Calculated properties

one Ru atom adsorbed on two Zn monolayers grown pseudomorphically on Cu(111) by transition-state theory on RPBE with r2SCAN+rVV10's prefactor (remark: not checked against measurements; the adatom is metastable, as it's lower once it enters or rearranges the surface; functionals disagree on its spin; the added element's arrangement is assumed) → k_hop per path along the easiest direction (T = 25 °C) 0.0088 s⁻¹, k_hop per path along the easiest direction (T = 100 °C) 7.9 s⁻¹, k_hop per path along the easiest direction (T = 250 °C) 19000 s⁻¹, k_hop per path along the easiest direction (T = 400 °C) 1.4e+06 s⁻¹
isolated Re adatom on W(211) by transition-state theory on RPBE with PBEsol's prefactor (remark: the same calculation in r2SCAN+rVV10 missed its lab check on barriers) → k_hop per path along the easiest direction (T = 25 °C) 0.0026 s⁻¹, k_hop per path along the easiest direction (T = 100 °C) 2.6 s⁻¹, k_hop per path along the easiest direction (T = 250 °C) 6700 s⁻¹, k_hop per path along the easiest direction (T = 400 °C) 520000 s⁻¹
a single Ru adatom on Ta(110) with Sn in a quarter of its top layer by transition-state theory on RPBE with r2SCAN+rVV10's prefactor (remark: not checked against measurements; probably depends on the cell's size; the added element's arrangement is assumed) → k_hop per path along the easiest direction (T = 25 °C) 8.1e-12 s⁻¹, k_hop per path along the easiest direction (T = 100 °C) 4.2e-07 s⁻¹, k_hop per path along the easiest direction (T = 250 °C) 0.10 s⁻¹, k_hop per path along the easiest direction (T = 400 °C) 96 s⁻¹
one Ru adatom on Ru(0001) with substitutional Cu at x = 0.25 in the first atomic layer by transition-state theory on r2SCAN+rVV10 (remark: not checked against measurements; the slab's magnetism may be an artefact; the added element's arrangement is assumed) → k_hop per path along the easiest direction (T = 25 °C) 3.9e-06 s⁻¹, k_hop per path along the easiest direction (T = 100 °C) 0.017 s⁻¹, k_hop per path along the easiest direction (T = 250 °C) 240 s⁻¹, k_hop per path along the easiest direction (T = 400 °C) 49000 s⁻¹
isolated C adatom on Ag(111) by transition-state theory on RPBE with r2SCAN+rVV10's prefactor (remark: the same calculation in r2SCAN+rVV10 missed its lab check on barriers; only a scale, as the barrier is under 3 kT) → k_hop per path along the easiest direction (T = 400 °C) 8.1e+11 s⁻¹
single Co adatom on bare α-quartz SiO2(0001), closed by siloxane bridges by transition-state theory on HSE06//r2SCAN+rVV10 with r2SCAN+rVV10's prefactor (remark: the same calculation in r2SCAN+rVV10 missed its lab check on barriers) → k_hop per path along the easiest direction (T = 25 °C) 8.8e+10 s⁻¹
individual titanium adatom on the surface of monolayer 1T-HfS2 by transition-state theory on PBEsol with r2SCAN+rVV10's prefactor (remark: the same calculation in r2SCAN+rVV10 missed its lab check on barriers) → k_hop per path along the easiest direction (T = 25 °C) 2.9e-09 s⁻¹, k_hop per path along the easiest direction (T = 100 °C) 5.7e-05 s⁻¹, k_hop per path along the easiest direction (T = 250 °C) 4.5 s⁻¹, k_hop per path along the easiest direction (T = 400 °C) 2300 s⁻¹
single Cu adatom on one pseudomorphic layer of Ru grown on Rh(111) by transition-state theory on r2SCAN+rVV10 with PBEsol's prefactor (remark: not checked against measurements; the program warned about an electronic state; the slab's magnetism may be an artefact; the added element's arrangement is assumed) → k_hop per path along the easiest direction (T = 25 °C) 2e+10 s⁻¹, k_hop per path along the easiest direction (T = 100 °C) 5.1e+10 s⁻¹
one Co adatom on Co(0001) with substitutional Cu at x = 0.25 in the first atomic layer by transition-state theory on RPBE (remark: not checked against measurements; the added element's arrangement is assumed) → k_hop per path along the easiest direction (T = 25 °C) 1000 s⁻¹, k_hop per path along the easiest direction (T = 100 °C) 78000 s⁻¹, k_hop per path along the easiest direction (T = 250 °C) 1.1e+07 s⁻¹, k_hop per path along the easiest direction (T = 400 °C) 1.8e+08 s⁻¹
single Cu adatom on TiN(111), with a full layer of O in the places of the next N, and H on one O in three by transition-state theory on rev-vdW-DF2 with r2SCAN+rVV10's prefactor (remark: the same calculation in r2SCAN+rVV10 missed its lab check on barriers; the adatom is only metastable, as it can react with the surface; an idealized termination; only a scale, as the barrier is under 3 kT) → k_hop per path along the easiest direction (T = 250 °C) 7.2e+11 s⁻¹, k_hop per path along the easiest direction (T = 400 °C) 1.2e+12 s⁻¹
single H atom adsorbed on the pristine β-Mo2N(001) surface by transition-state theory on r2SCAN+rVV10 with rev-vdW-DF2's prefactor (remark: this method missed its lab check on barriers; the slab's magnetism may be an artefact) → k_hop per path along the easiest direction (T = 25 °C) 3.6e+08 s⁻¹, k_hop per path along the easiest direction (T = 100 °C) 3.2e+09 s⁻¹, k_hop per path along the easiest direction (T = 250 °C) 3.9e+10 s⁻¹, k_hop per path along the easiest direction (T = 400 °C) 1.6e+11 s⁻¹
single Mo adatom on clean TaC(100) by transition-state theory on RPBE with r2SCAN+rVV10's prefactor (remark: the same calculation in r2SCAN+rVV10 missed its lab check on barriers) → k_hop per path along the easiest direction (T = 25 °C) 1.2e+08 s⁻¹, k_hop per path along the easiest direction (T = 100 °C) 7.7e+08 s⁻¹, k_hop per path along the easiest direction (T = 250 °C) 6.6e+09 s⁻¹, k_hop per path along the easiest direction (T = 400 °C) 2.2e+10 s⁻¹
single Ru adatom on monolayer MoS2 under 1.5% of biaxial tension by transition-state theory on rev-vdW-DF2 with r2SCAN+rVV10's prefactor (remark: the same calculation in r2SCAN+rVV10 missed its lab check on barriers) → k_hop per path along the easiest direction (T = 25 °C) 0.0049 s⁻¹, k_hop per path along the easiest direction (T = 100 °C) 5.2 s⁻¹, k_hop per path along the easiest direction (T = 250 °C) 15000 s⁻¹, k_hop per path along the easiest direction (T = 400 °C) 1.2e+06 s⁻¹
Co monomer on Mo(110) with a quarter of the first-layer atoms replaced by Si by transition-state theory on PBEsol with r2SCAN+rVV10's prefactor (remark: not checked against measurements; functionals disagree on its spin; the added element's arrangement is assumed) → k_hop per path along the easiest direction (T = 25 °C) 0.26 s⁻¹, k_hop per path along the easiest direction (T = 100 °C) 120 s⁻¹, k_hop per path along the easiest direction (T = 250 °C) 130000 s⁻¹, k_hop per path along the easiest direction (T = 400 °C) 6.5e+06 s⁻¹
adsorbed Cl monomer on clean α-Al2O3(0001) by transition-state theory on rev-vdW-DF2 with r2SCAN+rVV10's prefactor (remark: the same calculation in r2SCAN+rVV10 missed its lab check on barriers) → k_hop per path along the easiest direction (T = 25 °C) 4.4e-07 s⁻¹, k_hop per path along the easiest direction (T = 100 °C) 0.0027 s⁻¹, k_hop per path along the easiest direction (T = 250 °C) 56 s⁻¹, k_hop per path along the easiest direction (T = 400 °C) 14000 s⁻¹
single platinum adatom on Pt(111) under a 1.5% biaxial compressive strain by transition-state theory on r2SCAN+rVV10 (remark: not checked against measurements; the program warned about an electronic state) → k_hop per path along the easiest direction (T = 25 °C) 3.4e+06 s⁻¹, k_hop per path along the easiest direction (T = 100 °C) 5e+07 s⁻¹, k_hop per path along the easiest direction (T = 250 °C) 1.1e+09 s⁻¹, k_hop per path along the easiest direction (T = 400 °C) 5.7e+09 s⁻¹
single Ru adatom on Ir(111) with both in-plane lattice constants reduced by 1.5% by transition-state theory on RPBE with r2SCAN+rVV10's prefactor (remark: not checked against measurements) → k_hop per path along the easiest direction (T = 25 °C) 3.1e+08 s⁻¹, k_hop per path along the easiest direction (T = 100 °C) 1.8e+09 s⁻¹, k_hop per path along the easiest direction (T = 250 °C) 1.4e+10 s⁻¹, k_hop per path along the easiest direction (T = 400 °C) 4.2e+10 s⁻¹
Fe/graphene (single adatom) by transition-state theory on PBEsol with r2SCAN+rVV10's prefactor (remark: the same calculation in r2SCAN+rVV10 missed its lab check on barriers; assumes that the spin changes freely along the path; functionals disagree on its spin) → k_hop per path along the easiest direction (T = 25 °C) 0.066 s⁻¹, k_hop per path along the easiest direction (T = 100 °C) 34 s⁻¹, k_hop per path along the easiest direction (T = 250 °C) 42000 s⁻¹, k_hop per path along the easiest direction (T = 400 °C) 2.2e+06 s⁻¹
a single Mg adatom on Si(111), with one CH3 on each top Si atom by transition-state theory on rev-vdW-DF2 (remark: the same calculation in r2SCAN+rVV10 missed its lab check on barriers; the prefactor is assumed, and may be tenfold off; only a scale, as the barrier is under 3 kT) → k_hop per path along the easiest direction (T = 25 °C) 5.5e+12 s⁻¹, k_hop per path along the easiest direction (T = 100 °C) 7.1e+12 s⁻¹, k_hop per path along the easiest direction (T = 250 °C) 1e+13 s⁻¹, k_hop per path along the easiest direction (T = 400 °C) 1.3e+13 s⁻¹
isolated Cu adatom on Pd(111) by transition-state theory on RPBE with PBEsol's prefactor (remark: the same calculation in r2SCAN+rVV10 missed its lab check on barriers; the slab's magnetism may be an artefact; only a scale, as the barrier is under 3 kT) → k_hop per path along the easiest direction (T = 250 °C) 2.1e+11 s⁻¹, k_hop per path along the easiest direction (T = 400 °C) 3.6e+11 s⁻¹